HfWS₂Se₂ (P3m1, no. 156), neutral Se vacancy defect (next to 3 Hf), 24-atom cell, from the pure elements by PET-MAD-S 1.6 (machine-learned potential) (remark: doubtful: it includes the strain energy of another functional's geometry) => E_f 2.19 eV
MgSnN2 (R3m), neutral N vacancy (next to 1 Mg and 3 Sn), 28-atom cell, from the pure elements by RPBE (remark: doubtful: it includes the strain energy of another functional's geometry) => E_f 1.21 eV